DFT results

Interstitial F next to interstitial H in monoclinic ZrO2 (P21/c) (charge +1, spin 1/2, about C1 symmetry, nucleus: Zr with 7 O at 2.05 to 2.28 Å, 4.29 Å from the atom with the most spin) was studied in HSE06, where its ⁹¹Zr nuclear quadrupole coupling constant (NQCC) equals -27.7 MHz, its ηQ equals 0.18, its local spin population from Voronoi analysis equals 0.005 electrons, its s-projected spin magnetization within the atom's PAW sphere equals 0.002 electrons, its net p-electron spin within the atom's projector augmented-wave sphere equals 0.001 electrons and its d-projected spin magnetization within the atom's PAW sphere equals 0.002 electrons.
An Al–vacancy defect pair (Al_{Hf}–Va_{O}) in hafnium zirconate (Pc) (polar orthorhombic phase, Hf and Zr in alternate (001) planes, charge 0, spin 1/2, on the O site with 2 Hf and 2 Zr at a mean 2.19 Å, about C1 symmetry, nucleus: Zr with 6 O at 2.03 to 2.26 Å, 3.52 Å from the atom with the most spin) was studied in r2SCAN on HSE06 geometries (remark: not checked against measurements), where its ⁹¹Zr nuclear quadrupole coupling constant (NQCC) equals -52.9 MHz.